[r²SCAN] carbon in No. 227, boron at an interstitial site, charge +1, Cs but nearly C2v symmetry, atom: the defect's B, with 3 C as neighbours (remark: the structure may be metastable in r2SCAN): Einstein frequency along the stiffest axis (all other atoms fixed) = 1402 1/cm, Einstein-oscillator wavenumber ν̃_E for one atom vibrating along its second-stiffest axis in an otherwise rigid lattice = 1125 1/cm, Einstein-oscillator wavenumber ν̃_E for one atom vibrating along its axis of smallest force constant in an otherwise rigid lattice = 514 1/cm
[RPBE at r²SCAN's lattice] zinc blende SiGe in No. 216, substitutional nitrogen on the silicon site, an ordered alloy, charge 0, Td symmetry, atom: the defect's N, with 4 Ge as neighbours (remark: the cell may be too small; may depend on the cell's size and k-points): Einstein frequency along the stiffest axis (all other atoms fixed) = 360 1/cm
[r²SCAN] zinc(II) selenide, complex of a selenium monovacancy and hydrogen at an interstitial site, charge +1, C2v symmetry, atom: the defect's H, with 2 Zn as neighbours: Einstein frequency along the stiffest axis (all other atoms fixed) = 1148 1/cm, Einstein-oscillator wavenumber ν̃_E for one atom vibrating along its second-stiffest axis in an otherwise rigid lattice = 766 1/cm, Einstein-oscillator wavenumber ν̃_E for one atom vibrating along its axis of smallest force constant in an otherwise rigid lattice = 618 1/cm
[r²SCAN] β-Si3N4 in P63/m, B on Si's site next to C on N's site, charge +2, C1 symmetry, atom: the defect's C, with 1 N and 2 Si as neighbours: Einstein frequency along the stiffest axis (all other atoms fixed) = 1024 1/cm, Einstein-oscillator wavenumber ν̃_E for one atom vibrating along its second-stiffest axis in an otherwise rigid lattice = 847 1/cm, Einstein-oscillator wavenumber ν̃_E for one atom vibrating along its axis of smallest force constant in an otherwise rigid lattice = 558 1/cm
[r²SCAN] α-quartz SiO2 in P3221, Al on Si's site next to C on Si's site, charge 0, C1 symmetry, atom: the defect's C, with 3 O as neighbours: Einstein frequency along the stiffest axis (all other atoms fixed) = 1384 1/cm, Einstein-oscillator wavenumber ν̃_E for one atom vibrating along its second-stiffest axis in an otherwise rigid lattice = 1202 1/cm, Einstein-oscillator wavenumber ν̃_E for one atom vibrating along its axis of smallest force constant in an otherwise rigid lattice = 692 1/cm
[r²SCAN] diamond cubic Si in Fd-3m, Au on Si's site next to interstitial F, charge +1, Cs but nearly C3v symmetry, atom: the defect's F, with 1 Si as neighbours (remark: further local modes may be missing): Einstein frequency along the stiffest axis (all other atoms fixed) = 662 1/cm, Einstein-oscillator wavenumber ν̃_E for one atom vibrating along its second-stiffest axis in an otherwise rigid lattice = 108 1/cm, Einstein-oscillator wavenumber ν̃_E for one atom vibrating along its axis of smallest force constant in an otherwise rigid lattice = 99 1/cm
[r²SCAN] monoclinic HfO2 in P21/c, Si on Hf's site next to Sn on Hf's site, charge 0, C1 symmetry, atom: the defect's Si, with 4 O as neighbours: Einstein frequency along the stiffest axis (all other atoms fixed) = 640 1/cm, Einstein-oscillator wavenumber ν̃_E for one atom vibrating along its second-stiffest axis in an otherwise rigid lattice = 612 1/cm, Einstein-oscillator wavenumber ν̃_E for one atom vibrating along its axis of smallest force constant in an otherwise rigid lattice = 506 1/cm
[r²SCAN] 4H-carborundum in No. 186, complex of substitutional phosphorus on the carbon site and nitrogen at an interstitial site, 4H polytype, charge 0, C1 symmetry, atom: the defect's N, with 1 C and 3 Si as neighbours: Einstein frequency along the stiffest axis (all other atoms fixed) = 1105 1/cm, Einstein-oscillator wavenumber ν̃_E for one atom vibrating along its second-stiffest axis in an otherwise rigid lattice = 669 1/cm, Einstein-oscillator wavenumber ν̃_E for one atom vibrating along its axis of smallest force constant in an otherwise rigid lattice = 304 1/cm
[r²SCAN] magnesia, complex of substitutional boron on the magnesium site and substitutional boron on the magnesium site, charge 0, C2 symmetry, atom: one of the defect's two B, with 3 O, 1 B and 3 Mg as neighbours (remark: the structure may be metastable in r2SCAN): Einstein frequency along the stiffest axis (all other atoms fixed) = 1081 1/cm, Einstein-oscillator wavenumber ν̃_E for one atom vibrating along its second-stiffest axis in an otherwise rigid lattice = 693 1/cm, Einstein-oscillator wavenumber ν̃_E for one atom vibrating along its axis of smallest force constant in an otherwise rigid lattice = 589 1/cm
[r²SCAN] hafnon (hafnium orthosilicate), complex of substitutional phosphorus on the silicon site and a hafnium monovacancy, charge -1, C1 symmetry, atom: the defect's O, with 1 O and 1 Si as neighbours (remark: further local modes may be missing): Einstein frequency along the stiffest axis (all other atoms fixed) = 728 1/cm, Einstein-oscillator wavenumber ν̃_E for one atom vibrating along its second-stiffest axis in an otherwise rigid lattice = 539 1/cm, Einstein-oscillator wavenumber ν̃_E for one atom vibrating along its axis of smallest force constant in an otherwise rigid lattice = 306 1/cm
[r²SCAN] monoclinic zirconium oxide in No. 14, complex of substitutional titanium on the zirconium site and a native oxygen interstitial, charge 0, C1 symmetry, atom: the defect's O, with 1 O and 3 Zr as neighbours (remark: the structure may be metastable in r2SCAN): Einstein frequency along the stiffest axis (all other atoms fixed) = 673 1/cm, Einstein-oscillator wavenumber ν̃_E for one atom vibrating along its second-stiffest axis in an otherwise rigid lattice = 482 1/cm, Einstein-oscillator wavenumber ν̃_E for one atom vibrating along its axis of smallest force constant in an otherwise rigid lattice = 383 1/cm
[RPBE at r²SCAN's lattice] disilicon dinitride oxide in No. 36, complex of substitutional aluminum on the silicon site and substitutional aluminum on the silicon site, charge -1, C1 symmetry, atom: the defect's Al, with 1 O and 3 N as neighbours: Einstein frequency along the stiffest axis (all other atoms fixed) = 563 1/cm
[r²SCAN] monoclinic gallia, substitutional nitrogen on the oxygen site, charge -1, at a 4-fold site of O, Cs symmetry, atom: the defect's N, with 4 Ga as neighbours: Einstein frequency along the stiffest axis (all other atoms fixed) = 792 1/cm, Einstein-oscillator wavenumber ν̃_E for one atom vibrating along its second-stiffest axis in an otherwise rigid lattice = 619 1/cm, Einstein-oscillator wavenumber ν̃_E for one atom vibrating along its axis of smallest force constant in an otherwise rigid lattice = 571 1/cm
[HSE06 at r²SCAN's lattice] zinc(II) oxide, substitutional nitrogen on the oxygen site, charge 0, Cs but nearly C3v symmetry, atom: the defect's N, with 4 Zn as neighbours: Einstein frequency along the stiffest axis (all other atoms fixed) = 470 1/cm
[r²SCAN] zinc-blende GaAs in F-43m, B on Ga's site next to interstitial H, charge 0, C3v symmetry, atom: the defect's H, with 1 B as neighbours: Einstein frequency along the stiffest axis (all other atoms fixed) = 1961 1/cm, Einstein-oscillator wavenumber ν̃_E for one atom vibrating along its second-stiffest axis in an otherwise rigid lattice = 765 1/cm, Einstein-oscillator wavenumber ν̃_E for one atom vibrating along its axis of smallest force constant in an otherwise rigid lattice = 765 1/cm
[r²SCAN] aluminium nitride, complex of substitutional zinc on the aluminum site and hydrogen at an interstitial site, charge 0, C3v symmetry, atom: the defect's H, with 1 N and 1 Zn as neighbours: Einstein frequency along the stiffest axis (all other atoms fixed) = 3399 1/cm, Einstein-oscillator wavenumber ν̃_E for one atom vibrating along its second-stiffest axis in an otherwise rigid lattice = 554 1/cm, Einstein-oscillator wavenumber ν̃_E for one atom vibrating along its axis of smallest force constant in an otherwise rigid lattice = 545 1/cm
[r²SCAN] corundum (aluminium oxide), native oxygen interstitial, charge -2, C2 symmetry, atom: the defect's O, with 4 Al and 3 O as neighbours: Einstein frequency along the stiffest axis (all other atoms fixed) = 761 1/cm, Einstein-oscillator wavenumber ν̃_E for one atom vibrating along its second-stiffest axis in an otherwise rigid lattice = 592 1/cm, Einstein-oscillator wavenumber ν̃_E for one atom vibrating along its axis of smallest force constant in an otherwise rigid lattice = 556 1/cm
[r²SCAN] indium gallium zinc oxide in No. 10, native oxygen interstitial, Ga and Zn ordered in rows, charge -2, C1 symmetry, atom: the defect's O, with 1 Ga and 3 Zn as neighbours (remark: the defect has a further local mode, which wasn't calculated; may depend on the cell's size and k-points): Einstein frequency along the stiffest axis (all other atoms fixed) = 597 1/cm, Einstein-oscillator wavenumber ν̃_E for one atom vibrating along its second-stiffest axis in an otherwise rigid lattice = 471 1/cm, Einstein-oscillator wavenumber ν̃_E for one atom vibrating along its axis of smallest force constant in an otherwise rigid lattice = 415 1/cm
[r²SCAN] hafnium zirconate in No. 7, complex of substitutional yttrium on the zirconium site and hydrogen at an interstitial site, polar orthorhombic phase, Hf and Zr in alternate (001) planes, charge -2, C1 symmetry, atom: the defect's H, with 1 Hf, 1 Zr, 5 O and 1 Y as neighbours: Einstein frequency along the stiffest axis (all other atoms fixed) = 1448 1/cm, Einstein-oscillator wavenumber ν̃_E for one atom vibrating along its second-stiffest axis in an otherwise rigid lattice = 1215 1/cm, Einstein-oscillator wavenumber ν̃_E for one atom vibrating along its axis of smallest force constant in an otherwise rigid lattice = 1076 1/cm